DFT results

| formula | symmetry | functional | electronic permittivity by r2SCAN |
|---|---|---|---|
| PtGeS | Pca2_1 | DFT (r2SCAN) | 15.80 |
| Zn4B6O12S | I-43m | DFT (r2SCAN) | 3.26 |
| Zn2TiGeN4 | Pc | DFT (r2SCAN) | 6.36 |
| Zn2HfTiN4 | Pc | DFT (r2SCAN) | 6.64 |
| In6Ga2SeS7 | R3m | DFT (r2SCAN) | 6.29 |
| gallium borate (GaBO3) | Cmcm | DFT (r2SCAN) | 3.38 |
| SiB4O8 | C2 | DFT (r2SCAN) | 2.84 |
| stannite CuZn2GaS4 | - | DFT (r2SCAN) | 6.29 |
| Ga6TeSe4S4 | Pmmn | DFT (r2SCAN) | 6.12 |
| Cu2B2SeS3 | C2 | DFT (r2SCAN) | 8.08 |
| CuBeSi3As5 | P1 | DFT (r2SCAN) | 12.60 |
| Ruddlesden-Popper Ba2SnO4 | I4/mmm | DFT (r2SCAN) | 3.99 |